First-principles data

| formula | symmetry | method | result |
|---|---|---|---|
| coronene (C₂₄H₁₂) | P2₁/c | r2SCAN+rVV10 | electron effective mass along b 2.8 m₀; electron effective mass at 4° from the a axis 3.4 m₀; electron effective mass in a direction tilted 4 degrees from the perpendicular to the ab plane 32 m₀ |
| Cs2 O9 V4 | P4₂/m | r2SCAN+U | in-plane (ab) electron effective mass 28 m₀; effective mass of electrons along the crystallographic c axis 25 m₀ |
| Cr1 P1 S3 Se1 | C2/m | r2SCAN+rVV10 | electron effective mass along the a axis 0.50 m₀; electron effective mass along b 0.71 m₀; effective mass of electrons along the crystallographic c axis 5.9 m₀ |
| Ba4 Br4 Si1 | C2/m | r2SCAN+rVV10 | electron effective mass along b 0.38 m₀; electron effective mass along a direction 6° from [101̄] 0.55 m₀; electron effective mass along a direction 28° from [101] 1.1 m₀ |
| Cl2 I2 Rb2 Sr1 | I4/mmm | r2SCAN+rVV10 | in-plane (ab) electron effective mass 0.37 m₀; effective mass of electrons along the crystallographic c axis 0.39 m₀ |
| Cl6 Ga1 U1 | C2/m | r2SCAN+rVV10 | effective mass of electrons along the crystallographic c axis 3.5 m₀ |
| Ac2 Pm1 Rb3 Se6 | C2/m | r2SCAN+rVV10 | electron effective mass along b 0.50 m₀; electron effective mass m* along a direction tilted 5° from the reciprocal axis a* 0.54 m₀; conduction-band effective mass at 5° from the c axis 0.67 m₀ |
| zirconium oxide (ZrO₂) | Pbca | r2SCAN | effective mass of electrons along the crystallographic c axis 0.59 m₀; electron effective mass along b 1.1 m₀; electron effective mass along the a axis 3.3 m₀ |
| O4 V1 Zr1 | Cmmm | r2SCAN+U | electron effective mass along the a axis 0.66 m₀; effective mass of electrons along the crystallographic c axis 1.1 m₀ |
| C₆H₈Cl₂N₄S₂ | P2₁/c | r2SCAN+rVV10 | electron effective mass along b 1.4 m₀ |
| Cd1 Cs1 F6 In1 | Imma | r2SCAN | electron effective mass along b 0.53 m₀; electron effective mass along the a axis 0.53 m₀; effective mass of electrons along the crystallographic c axis 0.54 m₀ |
| Ce1 Na2 Pm1 S4 | P2/m | r2SCAN | electron effective mass along b 0.85 m₀; electron effective mass m* along a direction tilted 3° from the reciprocal axis a* 0.86 m₀; conduction-band effective mass at 3° from the c axis 0.88 m₀ |
| O12 S3 V1 | P1̄ | r2SCAN+rVV10 | electron effective mass along a direction 10° from [11̄0] 13 m₀; electron effective mass at 20° from the a axis 41 m₀ |
| Br6 Mn1 Th1 | P3̄1m | r2SCAN+U+rVV10 | in-plane (ab) electron effective mass 11 m₀; effective mass of electrons along the crystallographic c axis 4.5 m₀ |
| KBr·H2O | Pmma | r2SCAN+rVV10 | effective mass of electrons along the crystallographic c axis 0.43 m₀; electron effective mass along the a axis 0.46 m₀; electron effective mass along b 0.48 m₀ |
| YSeBr | Pmmn | r2SCAN+rVV10 | electron effective mass along the a axis 0.73 m₀; effective mass of electrons along the crystallographic c axis 1.2 m₀; electron effective mass along b 1.4 m₀ |